DFT results

Calculations on the (100) surface of La3Cu (space group Imm2) (5.4 Å thick layer) with r2SCAN+SOC (remark: doubtful: it includes the strain energy of another functional's geometry) yield a surface energy of 0.92 J/m².
With LDA, we obtain for the (100) surface of ScZn2Ga2 (space group I4/mmm) (5.9 Å thick layer) (remark: doubtful: it includes the strain energy of another functional's geometry) a surface energy of 1.54 J/m².
With PBEsol, we obtain for the (100) surface of LaZn4 (space group Cmcm) (12.5 Å thick layer) a surface energy of 1.16 J/m².
Calculations on the (101) surface of TaCu5 (space group P4/mmm) (5.2 Å film) with ADP (force field) yield a surface energy of 1.79 J/m².